First-principles data

Compound  System  Theory  Remark  Most negative segregation energy among the sites, from the most stable site in bulk Mo (negative = attractive) [eV]
zinc at a Σ7 (321)[1̄11] symmetrical tilt grain boundary in body-centered cubic molybdenum  boundary loaded with 1.08 solute atoms per nm²  r²SCAN  this method missed its lab check  -0.70